Q: What does transition-state theory on rev-vdW-DF2//r2SCAN+rVV10 give for the reaction O-SiHMe(OEt)* + O3 → O-SiH(OEt)(OOOMe)* (oxidant's insertion; following O-H* + SiHMe(OEt)2 → O-SiHMe(OEt)* + EtOH; the grafted Si is bonded to one O of the surface) on α-cristobalite SiO2(101) with 4.9 single silanols per nm² (1.63 nm² cell) (remark: not checked against measurements; a lower path may exist; one determinant describes ozone poorly)?
A: The log10 of the rate constant of crossing the barrier in s⁻¹ (from the adsorbed state, 300 °C) is 4.3 and the log10 of the rate constant of crossing the barrier in s⁻¹ (from the adsorbed state, 400 °C) is 5.4.